Simulation summary

r2SCAN+rVV10 gives hexagonal AsNaSr [P-62m, hexagonal] (at a temperature of 300 K) a phonon frequency below which 50% of the heat is carried for a grain size of 100 nm of 64 1/cm and a phonon frequency below which 90% of the heat is carried for a grain size of 100 nm of 123 1/cm.

r2SCAN gives rhombohedral Ca2LaNbO6 [R3, rhombohedral] (at a temperature of 600 K) a phonon frequency below which 50% of the heat is carried for a grain size of 100 nm of 56 1/cm and a phonon frequency below which 90% of the heat is carried for a grain size of 100 nm of 230 1/cm.

r2SCAN+rVV10 gives trigonal Mn2PS6 [P-31m, trigonal] (at a temperature of 600 K) a phonon frequency below which 50% of the heat is carried for a grain size of 100 nm of 117 1/cm and a phonon frequency below which 90% of the heat is carried for a grain size of 100 nm of 222 1/cm.

r2SCAN gives CrAsSe [P213] (at 600 K) a phonon frequency below which 50% of the heat is carried for a grain size of 100 nm of 78 1/cm and a phonon frequency below which 90% of the heat is carried for a grain size of 100 nm of 142 1/cm.

r2SCAN gives tetragonal AgCrF2Te [P4/mmm, tetragonal] (at a temperature of 300 K) a phonon frequency below which 50% of the heat is carried for a grain size of 100 nm of 113 1/cm and a phonon frequency below which 90% of the heat is carried for a grain size of 100 nm of 259 1/cm.

r2SCAN predicts that SrAl2TeO6 [C2/c] (at 600 K) has a phonon frequency below which 50% of the heat is carried for a grain size of 100 nm of 68 1/cm and a phonon frequency below which 90% of the heat is carried for a grain size of 100 nm of 303 1/cm.

r2SCAN+rVV10 gives orthorhombic Cd2Se3Zn [Imm2, orthorhombic] (at a temperature of 300 K) a phonon frequency below which 50% of the heat is carried for a grain size of 100 nm of 38 1/cm and a phonon frequency below which 90% of the heat is carried for a grain size of 100 nm of 99 1/cm.

r2SCAN+rVV10 predicts that trigonal ordered Cd0.5Zn0.5Se [P3m1, trigonal] (at a temperature of 300 K) has a phonon frequency below which 50% of the heat is carried for a grain size of 100 nm of 49 1/cm and a phonon frequency below which 90% of the heat is carried for a grain size of 100 nm of 104 1/cm.

r2SCAN gives BaCa4Co2N4 [P4/ncc] (at 300 K) a phonon frequency below which 50% of the heat is carried for a grain size of 100 nm of 70 1/cm and a phonon frequency below which 90% of the heat is carried for a grain size of 100 nm of 176 1/cm.

r2SCAN gives tetragonal Ag2MgS4Ti [I-4, tetragonal] (at a temperature of 300 K) a phonon frequency below which 50% of the heat is carried for a grain size of 100 nm of 30 1/cm and a phonon frequency below which 90% of the heat is carried for a grain size of 100 nm of 127 1/cm.

r2SCAN+rVV10 gives monoclinic AlGePSr2 [P2_1/m, monoclinic] (at a temperature of 300 K) a phonon frequency below which 50% of the heat is carried for a grain size of 100 nm of 62 1/cm and a phonon frequency below which 90% of the heat is carried for a grain size of 100 nm of 126 1/cm.

r2SCAN+rVV10 gives rhombohedral In7S10 [R32, rhombohedral] (at a temperature of 300 K) a phonon frequency below which 50% of the heat is carried for a grain size of 100 nm of 25 1/cm and a phonon frequency below which 90% of the heat is carried for a grain size of 100 nm of 66 1/cm.

r2SCAN predicts that tetragonal KLiSe [P4/nmm, tetragonal] (at a temperature of 300 K) has a phonon frequency below which 50% of the heat is carried for a grain size of 100 nm of 76 1/cm and a phonon frequency below which 90% of the heat is carried for a grain size of 100 nm of 126 1/cm.

r2SCAN gives rhombohedral Li7O6Sb [R3, rhombohedral] (at a temperature of 300 K) a phonon frequency below which 50% of the heat is carried for a grain size of 100 nm of 89 1/cm and a phonon frequency below which 90% of the heat is carried for a grain size of 100 nm of 178 1/cm.

r2SCAN+rVV10 predicts that LiAlP2S6 [C2/c] (at 600 K) has a phonon frequency below which 50% of the heat is carried for a grain size of 100 nm of 58 1/cm and a phonon frequency below which 90% of the heat is carried for a grain size of 100 nm of 132 1/cm.

r2SCAN gives monoclinic O7Sc2Ti2 [C2/m, monoclinic] (at a temperature of 600 K) a phonon frequency below which 50% of the heat is carried for a grain size of 100 nm of 87 1/cm and a phonon frequency below which 90% of the heat is carried for a grain size of 100 nm of 436 1/cm.

r2SCAN+rVV10 gives monoclinic CuGeS3 [P2_1/m, monoclinic] (at a temperature of 300 K) a phonon frequency below which 50% of the heat is carried for a grain size of 100 nm of 77 1/cm and a phonon frequency below which 90% of the heat is carried for a grain size of 100 nm of 145 1/cm.

r2SCAN predicts that monoclinic BaO7Si2Zr [P2_1/c, monoclinic] (at a temperature of 300 K) has a phonon frequency below which 50% of the heat is carried for a grain size of 100 nm of 59 1/cm and a phonon frequency below which 90% of the heat is carried for a grain size of 100 nm of 224 1/cm.

r2SCAN predicts that monoclinic N7P3Sr3 [P2/c, monoclinic] (at a temperature of 600 K) has a phonon frequency below which 50% of the heat is carried for a grain size of 100 nm of 72 1/cm and a phonon frequency below which 90% of the heat is carried for a grain size of 100 nm of 587 1/cm.

r2SCAN predicts that tetragonal La2N6SrTa2 [I4/mmm, tetragonal] (at a temperature of 300 K) has a phonon frequency below which 50% of the heat is carried for a grain size of 100 nm of 96 1/cm and a phonon frequency below which 90% of the heat is carried for a grain size of 100 nm of 407 1/cm.

r2SCAN gives Ag2InGaO4 [P-3m1] (at 600 K) a phonon frequency below which 50% of the heat is carried for a grain size of 100 nm of 101 1/cm and a phonon frequency below which 90% of the heat is carried for a grain size of 100 nm of 245 1/cm.

r2SCAN gives herderite (BeCaFO4P) (at a temperature of 300 K) a phonon frequency below which 50% of the heat is carried for a grain size of 100 nm of 95 1/cm and a phonon frequency below which 90% of the heat is carried for a grain size of 100 nm of 379 1/cm.

r2SCAN gives Cu2ScGaO4 [P-3m1] (at 300 K) a phonon frequency below which 50% of the heat is carried for a grain size of 100 nm of 122 1/cm and a phonon frequency below which 90% of the heat is carried for a grain size of 100 nm of 322 1/cm.

r2SCAN gives orthorhombic AsLi2NaO4 [Pmn2_1, orthorhombic] (at a temperature of 600 K) a phonon frequency below which 50% of the heat is carried for a grain size of 100 nm of 77 1/cm and a phonon frequency below which 90% of the heat is carried for a grain size of 100 nm of 279 1/cm.